Computed values

crystal & system & functional & net spin magnetization summed over all Si sites [electrons] & net spin magnetization summed over all Ta sites [electrons] \\
\hline
Si-I & substitutional Ta atom (TaSi), q = -1, S = 1, ~Td & DFT-HSE06 & 0.76 & 1.25 \\